Calculated properties

compound  symmetry  system  functional  mean lattice parameter ⟨a⟩ (host-cell basis) [Å]  mean c lattice constant per host cell [Å]
Ru  P63/mmc  ordered alloy with Ga on 1 of 16 Ru sites, neutral Ru15Ga cell of symmetry P-6m2  r²SCAN  2.707  4.270